DFT results

| compound | space group | system | functional | remark | result |
|---|---|---|---|---|---|
| monoclinic CdZnSSe | Cm | - | DFT-r2SCAN | - | ΔE_f -0.82 eV/atom |
| cubic ScIrFeGa | F4̄3m | - | BEEF-vdW | - | ΔE_f -0.46 eV/atom |
| In2Ga2S3Se | R3m | +2% biaxial strain in the (0001) plane | r2SCAN+D3(BJ) | without LO-TO splitting | highest optical phonon frequency at Γ 312 cm-1 |
| CoV2S6 | C2/m | on the lattice of MnV2S6 | DFT (LDA) | - | density of states within about 0.2 eV of the Fermi energy 0.620 states/eV per atom; near-E_F spin polarization 16.74 %; largest atomic spin magnetic moment 0.171 Bohr magnetons |